Computed values

ordered Mg0.25Cd0.75O(210) slab (P-43m), terminated by half a plane of MgCd over O
functional: DFT (r2SCAN)
surface formation energy: 1.35 J/m2

ordered Mg0.5Zn0.5Se (Pmc21), excess electron self-trapped as a small polaron
functional: r2SCAN+rVV10
remark: no self-trapped carrier was found
trapping energy E_trap: 0.00 eV

GaN (gallium nitride), point defect Mn_i, growth conditions giving the lowest defect formation energy
functional: r2SCAN with HSE06 band edges
formation energy for E_F in the middle of the band gap: 4.21 eV

NiGaCr4Se8 (nickel gallium chromium selenide) (F-43m), (111) surface plane, terminated by Ga over 4 Se, from the bulk band edges
functional: hybrid DFT (HSE06)
E_vac − E_VBM: 6.38 eV